Formula  Space group  Case  Functional  Mean nearest-neighbour distance of C [angstrom]
Ge2SiCAs4O2  P1  1 + 1 superlattice  PBEsol  1.353